## MgTiCuIn (P4mm)
SG4 results
basal-plane ρλ: 13.38 10⁻¹⁶ Ω m²
ρ0λ along c: 15.42 10⁻¹⁶ Ω m²

## Sr2OsGa (R3m)
PBEsol results
basal-plane ρλ: 20.31 10⁻¹⁶ Ω m²
ρ0λ along c: 19.02 10⁻¹⁶ Ω m²
isotropic Poisson ratio (VRH): 0.334

## RuAl5 (P-3m1)
PBEsol results
basal-plane ρλ: 7.451 10⁻¹⁶ Ω m²
ρ0λ along c: 7.700 10⁻¹⁶ Ω m²
isotropic Poisson ratio (VRH): 0.281
polycrystalline longitudinal elastic wave velocity vl: 6.511 km/s
transverse sound velocity vt of the polycrystalline aggregate: 3.594 km/s
elastic Debye temperature θD: 478.8 K

## PtAgCu2 (P4mm), on the lattice of NiAgCu2
r²SCAN results
basal-plane ρλ: 7.954 10⁻¹⁶ Ω m²
ρ0λ along c: 10.66 10⁻¹⁶ Ω m²

## WVIr2 (P4/mmm)
r²SCAN results
basal-plane ρλ: 5.713 10⁻¹⁶ Ω m²
ρ0λ along c: 9.151 10⁻¹⁶ Ω m²

## ZrRuCoSi2 (I-4m2)
PBEsol results
basal-plane ρλ: 16.78 10⁻¹⁶ Ω m²
ρ0λ along c: 9.505 10⁻¹⁶ Ω m²
isotropic Poisson ratio (VRH): 0.285
polycrystalline longitudinal elastic wave velocity vl: 6.847 km/s
transverse sound velocity vt of the polycrystalline aggregate: 3.751 km/s
elastic Debye temperature θD: 513.3 K

## SrPdSb (P-6m2)
r²SCAN results
basal-plane ρλ: 13.78 10⁻¹⁶ Ω m²
ρ0λ along c: 24.48 10⁻¹⁶ Ω m²

## Sc2SeS (R-3m)
r²SCAN results
basal-plane ρλ: 14.14 10⁻¹⁶ Ω m²
ρ0λ along c: 34.85 10⁻¹⁶ Ω m²
relative energy E_rel (reference: R3m structure): 1.10 meV atom⁻¹

## ScLi2Sb (P4/mmm)
r²SCAN results
basal-plane ρλ: 24.78 10⁻¹⁶ Ω m²
ρ0λ along c: 62.24 10⁻¹⁶ Ω m²

## ZnY2ScN (P4/mmm)
PBEsol results
basal-plane ρλ: 16.98 10⁻¹⁶ Ω m²
ρ0λ along c: 16.65 10⁻¹⁶ Ω m²
isotropic Poisson ratio (VRH): 0.224
polycrystalline longitudinal elastic wave velocity vl: 5.911 km/s
transverse sound velocity vt of the polycrystalline aggregate: 3.525 km/s
elastic Debye temperature θD: 431.7 K

## TiNbMoSi (P4mm), on the lattice of TiNbMoGa
r²SCAN results
basal-plane ρλ: 11.29 10⁻¹⁶ Ω m²
ρ0λ along c: 14.04 10⁻¹⁶ Ω m²

## trigonal barium disilicide, +1.5% (0001) biaxial strain, out-of-plane dimension fixed
r²SCAN results
basal-plane ρλ: 26.95 10⁻¹⁶ Ω m²
ρ0λ along c: 38.61 10⁻¹⁶ Ω m²
strain energy per atom: 5.162 meV atom⁻¹
mean in-plane normal stress in the tension-positive convention: 2.109 GPa

## SrPdZn (P-6m2)
r²SCAN results
basal-plane ρλ: 12.93 10⁻¹⁶ Ω m²
ρ0λ along c: 21.34 10⁻¹⁶ Ω m²

## AlZr3Ti2 (P4/mmm)
PBEsol results
basal-plane ρλ: 7.505 10⁻¹⁶ Ω m²
ρ0λ along c: 17.75 10⁻¹⁶ Ω m²
isotropic Poisson ratio (VRH): 0.334
polycrystalline longitudinal elastic wave velocity vl: 5.264 km/s
transverse sound velocity vt of the polycrystalline aggregate: 2.631 km/s
elastic Debye temperature θD: 327.4 K

## InSnO2 (R-3m)
PBEsol results
basal-plane ρλ: 13.46 10⁻¹⁶ Ω m²
ρ0λ along c: 103.6 10⁻¹⁶ Ω m²
isotropic Poisson ratio (VRH): 0.338
polycrystalline longitudinal elastic wave velocity vl: 4.979 km/s
transverse sound velocity vt of the polycrystalline aggregate: 2.462 km/s
elastic Debye temperature θD: 328.3 K

## LaAuAgGe2 (I-4m2)
PBEsol results
basal-plane ρλ: 19.56 10⁻¹⁶ Ω m²
ρ0λ along c: 16.17 10⁻¹⁶ Ω m²
isotropic Poisson ratio (VRH): 0.299
polycrystalline longitudinal elastic wave velocity vl: 4.083 km/s
transverse sound velocity vt of the polycrystalline aggregate: 2.185 km/s
elastic Debye temperature θD: 266.6 K